SiGeO4 (space group P21) was studied in DFT-HSE06, where its computed E_g equals 6.19 eV.
BaZrIn6 (space group P4/mmm) (uniaxial [001] strain of -1%) was studied in DFT (LDA), where its electronic DOS in a window of about ±0.2 eV centered on the Fermi energy equals 0.503 states/eV per atom.